crystal; space group; case; method; remark; result
Sr2HfTiO6; I4/m, tetragonal; -; DFT-PBEsol; without LO-TO splitting; maximum zone-center phonon frequency (no LO-TO splitting) 823 cm-1
RbKCa2F6; Fm-3m, cubic; +2% uniaxial strain along [001]; DFT-PBE; -; "E_strained − E_unstrained 2.094 meV atom⁻¹; uniaxial stress (tension positive) 1.737 GPa"